First-principles data

Crystal	Symmetry	Method	Result	observed
wurtzite ZnO	P63mc, No. 186	a calculation of effective masses (r²SCAN on HSE06's structure, without spin-orbit coupling)	hole effective mass in the lightest direction 1.65 m_e; hole effective mass in the heaviest direction 2.69 m_e; energy separation between the highest and second-highest valence bands at the VBM k-point 0.00 eV; smallest vertical gap to the next band up among states near the conduction band edge 4.47 eV; minimum energy spacing between the highest and second-highest valence bands near the band edge 0.00 eV	hole mass = 0.59 m_e (overall value)
LiZn2ScO4	R-3m	a calculation of effective masses (r²SCAN on HSE06's structure, without spin-orbit coupling)	hole effective mass in the lightest direction 1.55 m_e; hole effective mass in the heaviest direction 12.01 m_e; energy separation between the highest and second-highest valence bands at the VBM k-point 0.00 eV; smallest vertical gap to the next band up among states near the conduction band edge 1.03 eV; minimum energy spacing between the highest and second-highest valence bands near the band edge 0.00 eV	-
BaCa6O7	Immm, No. 71	a calculation of effective masses (r²SCAN on HSE06's structure, without spin-orbit coupling)	hole effective mass in the lightest direction 0.26 m_e; energy separation between the highest and second-highest valence bands at the VBM k-point 1.05 eV; smallest vertical gap to the next band up among states near the conduction band edge 0.30 eV; minimum energy spacing between the highest and second-highest valence bands near the band edge 0.84 eV	-
K2NaAlH6	Fm-3m	a calculation of effective masses (r²SCAN on HSE06's structure, without spin-orbit coupling)	hole effective mass in the lightest direction 1.08 m_e; hole effective mass in the heaviest direction 1.08 m_e; energy separation between the highest and second-highest valence bands at the VBM k-point 1.71 eV; smallest vertical gap to the next band up among states near the conduction band edge 3.01 eV; minimum energy spacing between the highest and second-highest valence bands near the band edge 1.26 eV; larger of mean me* and mean mh* at the r²SCAN level 1.08 m_e	-
TaSbO4	C2/c, No. 15	a calculation of effective masses (r²SCAN on HSE06's structure, without spin-orbit coupling)	hole effective mass in the lightest direction 0.31 m_e; hole effective mass in the heaviest direction 2.45 m_e; energy separation between the highest and second-highest valence bands at the VBM k-point 0.56 eV; smallest vertical gap to the next band up among states near the conduction band edge 0.25 eV; minimum energy spacing between the highest and second-highest valence bands near the band edge 0.46 eV	-
NaLaCdO3	Imm2, No. 44	a calculation of effective masses (r²SCAN on HSE06's structure, without spin-orbit coupling)	hole effective mass in the lightest direction 0.81 m_e; hole effective mass in the heaviest direction 13.27 m_e; energy separation between the highest and second-highest valence bands at the VBM k-point 0.16 eV; smallest vertical gap to the next band up among states near the conduction band edge 2.28 eV; minimum energy spacing between the highest and second-highest valence bands near the band edge 0.06 eV	-
ordered GaGe0.5Si0.5S	P21/m, No. 11	a calculation of effective masses (r²SCAN on HSE06's structure, without spin-orbit coupling)	hole effective mass in the lightest direction 0.16 m_e; energy separation between the highest and second-highest valence bands at the VBM k-point 0.08 eV; smallest vertical gap to the next band up among states near the conduction band edge 0.46 eV; minimum energy spacing between the highest and second-highest valence bands near the band edge 0.04 eV; splitting between the spin-up and spin-down conduction band minima 0.00 eV; magnitude of the exchange splitting of the valence band edge 0.00 eV	-
Lu2CBr2	P-3m1, No. 164	a calculation of effective masses (r²SCAN on HSE06+D3's structure, without spin-orbit coupling)	hole effective mass in the lightest direction 1.12 m_e; hole effective mass in the heaviest direction 10.22 m_e; energy separation between the highest and second-highest valence bands at the VBM k-point 0.00 eV; smallest vertical gap to the next band up among states near the conduction band edge 3.65 eV; minimum energy spacing between the highest and second-highest valence bands near the band edge 0.00 eV	-
Ra2AcTaO6	R3	a calculation of effective masses (r²SCAN on HSE06's structure, without spin-orbit coupling)	hole effective mass in the lightest direction 3.14 m_e; hole effective mass in the heaviest direction 7.09 m_e; energy separation between the highest and second-highest valence bands at the VBM k-point 0.12 eV; smallest vertical gap to the next band up among states near the conduction band edge 0.88 eV; minimum energy spacing between the highest and second-highest valence bands near the band edge 0.04 eV	-
CaIrO3-type Al2O3	-	a calculation of effective masses (r²SCAN on HSE06's structure, without spin-orbit coupling)	hole effective mass in the lightest direction 0.48 m_e; hole effective mass in the heaviest direction 5.89 m_e; energy separation between the highest and second-highest valence bands at the VBM k-point 0.82 eV; smallest vertical gap to the next band up among states near the conduction band edge 2.06 eV; minimum energy spacing between the highest and second-highest valence bands near the band edge 0.66 eV	-
Be4P2Te	I-4m2	a calculation of effective masses (r²SCAN on HSE06's structure, without spin-orbit coupling)	hole effective mass in the lightest direction 0.27 m_e; hole effective mass in the heaviest direction 0.31 m_e; energy separation between the highest and second-highest valence bands at the VBM k-point 0.00 eV; smallest vertical gap to the next band up among states near the conduction band edge 0.27 eV; minimum energy spacing between the highest and second-highest valence bands near the band edge 0.00 eV	-
Bi2S2IBr	Pmm2	a calculation of effective masses (r²SCAN on HSE06+D3's structure, without spin-orbit coupling)	hole effective mass in the lightest direction 0.49 m_e; hole effective mass in the heaviest direction 1.07 m_e; energy separation between the highest and second-highest valence bands at the VBM k-point 0.35 eV; smallest vertical gap to the next band up among states near the conduction band edge 0.00 eV; minimum energy spacing between the highest and second-highest valence bands near the band edge 0.11 eV	-